DFT results

Crystal & Symmetry & Theory & Remark & Result \\
\hline
B4 Mo1 Sc1 & P6/mmm, No. 191 & r2SCAN & - & shortest B–B distance 1.77 Å; first-neighbor distance r(Mo–B) 2.41 Å; first-neighbor distance r(Sc–B) 2.49 Å \\
Sr2Ni2Sn2N & C2/m & r2SCAN & - & Sr-site Vzz 3.87 ×10²¹ V/m²; EFG asymmetry parameter η at the Sr site 0.15; unsigned quadrupole coupling constant (QCC) of Sr 28.6 MHz; max. NQR freq. (Sr) 4.75 MHz; Ni-site Vzz 2.15 ×10²¹ V/m²; EFG asymmetry parameter η at the Ni site 0.84 \\
Cr1 Li2 Pa1 Se4 & P2/m, No. 10 & r2SCAN & - & atomic volume 21.7 Å^3/atom \\
Cu2 Nb1 O24 P6 V3 & P1, No. 1 & r²SCAN+U & - & effective mass of holes at 15° to the ac-plane normal 21 m_e \\
Pt9 Sn1 Zn2 & P4/mmm, No. 123 & r2SCAN & - & modulus of rigidity (G) 73.6 GPa; elastic modulus 200 GPa; Poisson's ratio σ 0.36; calculated density 18.2 g/cm3; bulk modulus 230 GPa; universal anisotropy index A^U 0.40 \\
Ba2 O4 Si1 & P21/m, No. 11 & r2SCAN & - & electron effective mass m* 0.49 m_e \\
Cl4 F1 K2 Ti1 & P4/mmm, No. 123 & HSE06 & - & calculated minimum direct band gap 2.98 eV \\
Ca3BiP & P2/m & r²SCAN+rVV10 & - & first-neighbor distance r(Ca–P) 2.73 Å; first-neighbor distance r(Ca–Bi) 3.24 Å \\
N2 O1 Zr2 & P1, No. 1 & r2SCAN & - & first-neighbor distance r(Zr–N) 2.08 Å; first-neighbor distance r(Zr–O) 2.13 Å \\
Ni2 Sc5 Y1 & Cmcm, No. 63 & r2SCAN & - & average partial charge on yttrium by Bader partitioning 1.31 e; average partial charge on scandium by Bader partitioning 0.77 e; average partial charge on nickel by Bader partitioning -2.58 e \\
hexagonal Li2O2 & P63/mmc, No. 194 & r²SCAN shifted to the HSE06 gap & - & ordinary refractive index at 589 nm 1.54; nc(589 nm) 1.94 \\
C4H11AuBIN2 & P-1, No. 2 & r²SCAN+rVV10 & - & ratio of bulk modulus to shear modulus 2.08; longitudinal wave velocity 2.53 km/s; transverse sound velocity 1.37 km/s; mean sound speed 1.53 km/s; Debye characteristic temperature 202 K; theoretical minimum κL 0.58 W/(m·K) \\
Cl6 In1 K1 Mg1 & P-31c, No. 163 & r²SCAN+rVV10 shifted to the HSE06 gap & - & energy at which direct absorption first reaches 1 per micrometre 5.46 eV; calculated absorption edge offset above Eg 0.06 eV; energy at which direct absorption first reaches 10 per micrometre 5.68 eV; absorption coefficient at 589 nm from direct transitions 0.00 per μm; limiting efficiency of a 0.5-micrometre-thick solar cell based on the direct absorption spectrum 0.0 % \\
As1 Br6 Cs1 Sn1 & P312, No. 149 & r²SCAN+rVV10 & - & conduction-band density-of-states effective mass 0.89 m_e; effective DOS Nc (T = 300 K) 2.1e+19 cm⁻³; spacing of the two lowest CBs 0.26 eV; hole mass 18 m_e; density-of-states mass md* for holes 19 m_e; Nv at 300 K 2.1e+21 cm⁻³ \\
Hf2Co2Al & Immm & r2SCAN & - & shortest Co–Co distance 2.39 Å; first-neighbor distance r(Co–Al) 2.44 Å; first-neighbor distance r(Hf–Co) 2.62 Å \\
Ga2 Pd6 Sb1 & P-62m, No. 189 & r2SCAN & - & first-neighbor distance r(Pd–Ga) 2.50 Å; first-neighbor distance r(Pd–Sb) 2.64 Å \\
Ta1 Ti4 Zn5 & P4/mmm, No. 123 & r2SCAN & - & Ti-projected spin moment magnitude from a calculation with spin-orbit coupling 0.79 μB \\
C26H39Cl2DyN2O4 & C2 & HSE06 & 4f levels left out & calculated bandgap 4.02 eV \\
Ag2 As2 Si1 & I-42d, No. 122 & r2SCAN & - & unsigned quadrupole coupling constant (QCC) of As 63.2 MHz; max. NQR freq. (As) 35.5 MHz \\
TiTaN & P3m1 & r2SCAN & - & incompressibility 249 GPa \\
NiAs-type CrTe & - & r2SCAN & - & ρλ along the worst axis 35.5 ×10⁻¹⁶ Ω m²; spin polarization of the current 100 % \\
La4 O1 Pt2 & I4/mmm, No. 139 & r2SCAN & - & ⟨ε2^inter⟩ (800–2500 nm) 26 \\
F8 Hg2 Li1 Sr1 & P-1, No. 2 & HSE06 & - & calculated bandgap 0.00 eV \\
Al2 Mn1 Pd3 & P4/mmm, No. 123 & r2SCAN & - & Mn 3d partial density of states at the Fermi level per eV per Mn atom 0.22; Pd 4d partial density of states at the Fermi level per eV per Pd atom 0.20; Al 3p partial density of states at the Fermi level per eV per Al atom 0.28 \\
Fr2KYAt6 & Fm-3m & r²SCAN+rVV10 & - & average partial charge on francium by Bader partitioning 0.86 e; average partial charge on potassium by Bader partitioning 0.78 e; average partial charge on yttrium by Bader partitioning 1.91 e; average partial charge on astatine by Bader partitioning -0.74 e \\
Pt1 Sc6 Sn2 & P-62m, No. 189 & r2SCAN & - & magnetization 0.20 T; Fermi-level spin polarization 59 % \\
paramontroseite VO2 & Pnma & r²SCAN+U & - & stiffness coefficient c11 329 GPa; stiffness coefficient c12 159 GPa; stiffness coefficient c13 128 GPa; stiffness coefficient c22 352 GPa; stiffness coefficient c23 69.5 GPa; stiffness coefficient c33 135 GPa \\
La2CoF8 & C2/m & HSE06 & - & largest unsigned sphere-projected magnetic moment among cobalt sites 2.62 μB \\
Hf1 In2 Mg1 & P4/mmm, No. 123 & r2SCAN & - & Im ε_inter at ħω = 3 eV 17; Im ε_inter at ħω = 5 eV 11 \\
Cs2 F12 Ga3 Li1 & R-3m, No. 166 & r2SCAN & - & F 2p electron count per atom (filled states) 5.7; occupied F 2p band center relative to the valence band maximum -1.50 eV \\
As1 Bi1 Cu1 O5 & P-1, No. 2 & r²SCAN+U & - & E_above_hull 22 meV per atom; calculated density 6.48 g/cm3; formation energy per atom including spin-orbit coupling -1.270 eV atom⁻¹ \\
B2 Co5 Cu1 Sc2 & P4/mbm, No. 127 & r2SCAN & - & calculated bandgap 0.00 eV \\